- NiFeB2O6 (R-3, no. 148): r2SCAN+U Bader partial charge averaged over Ni sites 1.48 e, Bader partial charge averaged over Fe sites 2.03 e, Bader partial charge averaged over B sites 2.42 e, Bader partial charge averaged over O sites -1.39 e
- Cu2GdRbP2 (P-3m1, no. 164): r2SCAN meta-GGA volume per atom 21.2 Å³/atom
- Mo5VCu6AgO24 (P1, no. 1): r2SCAN meta-GGA ΔH_f -1.62 eV per atom
- Fe2HgCl6 (P2_1/c, no. 14): r2SCAN+U+rVV10 total spin mag. moment incl. SO coupling 1.00 μB per formula unit
- CoAl3 (Pnma): r2SCAN meta-GGA imaginary dielectric function ε_2 (interband only) at 3 eV 23, imaginary dielectric function ε_2 (interband only) at 5 eV 12
- Pd5Cu2Sn (I4/mmm): r2SCAN meta-GGA ΔH_f -0.24 eV per atom
- TiCrPtO6 (P4_2nm, no. 102): r2SCAN meta-GGA magnitude of the Ti quadrupole coupling constant 12.1 MHz, position of the highest-frequency peak in the titanium NQR spectrum 2.58 MHz
- Ba4Rh2AuZn (P-6m2): r2SCAN+rVV10 Fermi-level density of states g(E_F) in the presence of SOC 0.81 per eV per atom
- C20H14N2O (P-1, no. 2): r2SCAN+rVV10 ΔH_f 0.01 eV per atom
- PtRh5Fe6 (P2/m, no. 10): r2SCAN meta-GGA volume per atom 13.5 Å³/atom
- C7H14O2Cl2 (P1, no. 1): r2SCAN+rVV10 shifted to the HSE06 gap direct-transition absorption onset at α = 1 × 10⁴ cm⁻¹ 6.92 eV, calculated offset of the absorption onset above the band gap 0.34 eV, direct-transition absorption onset at α = 10 × 10⁴ cm⁻¹ 8.26 eV, 589 nm absorption coefficient due to k-conserving transitions 0.00 per μm, theoretical maximum power conversion efficiency of a 0.5 μm thick solar cell from direct absorption 0.0 %
- ordered Hf0.8Zr0.2Co (P4/mmm, no. 123): r2SCAN meta-GGA m(Zr) -0.19 Bohr magnetons